Calculated properties

Task: estimate the r2SCAN with half a core hole result for an O atom (neighbours Ga at 1.94 Å (which has 5 O), Zn at 2.02 Å (4 O), In at 2.11 Å (5 O), Zn at 2.27 Å (5 O)) in amorphous InGaZnO4 of low density (5.53 g/cm³) (defect-free, quenched sample 4, 1 eV broadening, energy scale calibrated to ZnO's measured peak) (remark: not checked against measurements; a learned potential made the glass).
Answer: O K-edge XANES peak height (absolute cross section, peak 1 of 3) 0.87 Mb, O K-edge XANES peak height (absolute cross section, 2nd of 3 peaks) 1.10 Mb and O K-edge XANES peak cross-section (peak 3 of 3) 0.59 Mb